Cl-capped silicon (100)-(2×1) surface, one Cl on each atom of the dimers, reaction PH3 → PH2* + H* (opening one of the surface's Si-Si bonds), cell footprint 1.18 nm²
functional: r2SCAN+rVV10
P–Si separation at the saddle point for the bond that forms: 2.25 Å
H–Si separation at the saddle point for the bond that forms: 1.91 Å
d_TS(P–H) of the bond cleaved in the reaction: 1.52 Å
Si-Si distance at the transition state, for a bond that the reaction breaks: 3.16 Å
lower bound on the imaginary frequency of the transition state: 879 1/cm